DFT results

compound; symmetry; theory; average of the 4 shortest interatomic distances from the Ga site [Å]
Ga2ZnSnN4; Pm, monoclinic; DFT (PBEsol); 1.975
ordered GaP0.4As0.6; C2, monoclinic; DFT (r2SCAN); 2.416
Ga2B2AsP3; Pm, monoclinic; DFT (r2SCAN); 2.318
AuGaSe2; C2, monoclinic; DFT (PBEsol); 2.456
InGaPSb; P21/m, monoclinic; DFT (PBEsol); 2.473
Ag2Ga2TeSe3; C2, monoclinic; hybrid DFT (HSE06); 2.480
InGa3Sb4; Cm; DFT (r2SCAN); 2.672
Cs2ScGaTe4; C2, monoclinic; DFT (r2SCAN); 2.647